Calculated properties

- ZnTeO$_{4}$ in P2/c, element: Te: PBEsol, harmonic Te RMS thermal displacement per Cartesian direction at 298 K from PBEsol 0.059 angstrom